ZrMoS<sub>4</sub> (Pmmn) | PET-MAD-S 1.6 (machine-learned potential) (remark: doubtful: it includes the strain energy of another functional's geometry) | formation enthalpy -1.23 eV per atom
PbCdSn<sub>2</sub>Se<sub>4</sub> (C2/m), biaxially strained by -1.5% in the (010) plane | hybrid DFT (HSE06) | cell volume per atom 26.5 Å^3/atom
MgCdSnS<sub>3</sub> (P3m1) | DFT (r2SCAN) | hole conductivity effective mass (directional harmonic mean) 0.570 mₑ
Hf3ZrC4 (P4/mmm) | PET-MAD-S 1.6 (machine-learned potential) | formation enthalpy -1.10 eV per atom